HfO2 [P42/nmc] was studied in MACE-MPA-0+D3(BJ) (machine-learned potential), where its ΔE relative to P21/c equals 36.32 meV/atom. Within HSE, SnSiGe<sub>2</sub> [P-4m2, No. 115] is found to have a calculated E<sub>g</sub>^dir of 0.558 eV. Within r²SCAN, a 2D form of ZrSe<sub>3</sub> (+0.8% equibiaxial in-plane strain) is found to have a valence band maximum below the vacuum level of 5.59 eV. Within GGA-PBE, CoRh [P4/mmm] is found to have an atomic volume of 12.6 Å³ per atom. Ti3SiGe4 [P3m1] was studied in GGA-PBEsol, where its ΔE<sub>f</sub> equals 0.47 eV/atom. CoPd<sub>2</sub>NiGe<sub>4</sub> [Pm, No. 6] was studied in r²SCAN+rVV10, where its density of electronic states g(E) within roughly 0.2 eV on either side of the Fermi level equals 0.311 states/eV per atom. Ta3NbO10 [Pm] was studied in GGA-PBEsol, where its atomic volume equals 13.8 Å³ per atom. Within GGA-PBEsol, FeNiSi2 [Pmn21] (-4.5% biaxial strain in the (001) plane, other dimensions held) (remark: doubtful: the gap is so narrow that the bands may be crossed or inverted) is found to have a calculated E<sub>g</sub>^dir of 0.173 eV. Within GGA-PBEsol, Ni2In3 [P-3m1] (+0.5% biaxial strain in the (11-20) plane) is found to have a strain along the (11-20) plane normal of -0.447 %. AlB<sub>3</sub>N<sub>4</sub> [C2/m, No. 12] (under 6 GPa) was studied in PBE+D3(BJ), where its atomic volume equals 8.6 Å³ per atom. Within GFN1-xTB (tight binding), anatase (TiO<sub>2</sub>) (+2% biaxial (001) strain at constant perpendicular cell length) is found to have an energy difference ΔE with respect to the unstrained lattice of 8.600 meV/atom and an average in-plane stress (tensile positive) of 6.357 GPa. GeSiO<sub>4</sub> [Cmmm, No. 65] (biaxial ε<sub>∥</sub> = +1.6%, (001) plane) was studied in LDA, where its calculated E<sub>g</sub>^dir equals 2.998 eV.